Benchmark for filled skutterudite NpFe4P12

### Net moment
| source | value | notes |
|---|---|---|
| expt. | 0.0794 μB | saturation moment per atom, filled skutterudite, single crystal, along [100], 5 K, easy axis, below 1 T |
| DFT (r2SCAN) | 0.176 μB/atom | calculated |